Compound & Symmetry & System & Functional & Remark & ²⁷Al Fermi contact coupling A_iso [MHz] & Axial part b of the aluminum-27 hyperfine interaction (A∥ = A_iso + 2b) [MHz] \\
\hline
θ-Al2O3 & C2/m & vacancy of Al, charge -1, spin 1, on the Al site with 4 O at a mean 1.77 Å, about C2h symmetry, nucleus: Al with 4 O at 1.75 to 1.80 Å, 3.12 Å from the atom with the most spin, mean of 4 alike & DD-PBE0 on HSE06 geometries & the isotropic part lacks core polarization & -0.53 & 0.29 \\
wurtzite aluminum nitride & - & missing aluminum atom, charge -1, spin 1, about Cs symmetry, nucleus: Al with 4 N at 1.87 to 1.90 Å, 1.87 Å from the atom with the most spin & PBEsol on HSE06 geometries & the isotropic part lacks core polarization & -9.85 & 0.40 \\